When the reaction CHCHCHCHCCHC* → CHCCHCHCCHC* + H* on Ru(10-11) is calculated with harmonic transition-state theory on optB88-vdW//rev-vdW-DF2 (remark: the same calculation in rev-vdW-DF2 missed its lab check on barriers; close to its periodic image, so may depend on the cell's size), the log10 of the forward rate constant in s⁻¹ (200 °C) is 10.3, the log10 of the forward rate constant in s⁻¹ (300 °C) is 10.8, the log10 of the forward rate constant in s⁻¹ (400 °C) is 11.1 and the log10 of the backward rate constant in s⁻¹ (300 °C, per site at unit coverages) is 6.9.